First-principles data

Compound; Symmetry; Functional; Remark; Enthalpy of mixing ΔH_mix from the P6/mmm end members BaMgGa₄ and BaMgIn₄ [meV per atom]
trigonal BaMgInGa₃; P3m1, no. 156; LDA; doubtful: it includes the strain energy of another functional's geometry; 23.64